AlGe2Sb [I-42d, tetragonal] (biaxially strained by -0.8% in the (001) plane) was studied in hybrid DFT (HSE06), where its volume equals 26 Å³ per atom.
Within r2SCAN+SOC, Zr2SnN [P6_3/mmc, hexagonal] is found to have a formation energy of -1.2 eV per atom.
Within DFT (PBEsol), CuCd2GaTe4 [I-4, tetragonal] is found to have an elastic constant C13 of 39.97 GPa, an elastic constant C33 of 62.15 GPa, an elastic constant C44 of 26.20 GPa, a Poisson's ratio (Hill average) of 0.324, a longitudinal speed of sound in a polycrystal of 3.510 km/s and a transverse speed of sound in a polycrystal of 1.790 km/s.
Sc3CuIn2 [P4/mmm, tetragonal] was studied in hybrid DFT (HSE06), where its magnetic moment equals 0.1 μB per atom.
Within PET-MAD-S 1.6 (machine-learned potential), TaNbTi2C3 [R3m, rhombohedral] (remark: doubtful: the cell is unstable against strain in DFT) is found to have a shear modulus (Hill average) of 50.00 GPa, a Young's modulus (Hill average) of 138.1 GPa, an elastic constant C11 of 373.9 GPa, an elastic constant C12 of 113.7 GPa, an elastic constant C13 of 100.6 GPa and an elastic constant C33 of 370.7 GPa.
Within HSE12, Cs2SrMgBi2 [P-4m2] is found to have a theoretical band gap of 1.2 eV.
LaCuTe [P-6m2, hexagonal] was studied in DFT (PBEsol), where its resistivity times mean free path, ρλ (along c) equals 71.37 10⁻¹⁶ Ω m².
Within hybrid DFT (HSE06), Al2Se5 [I4/m] (+1% uniaxial strain along [100]) is found to have a theoretical band gap of 2.3 eV.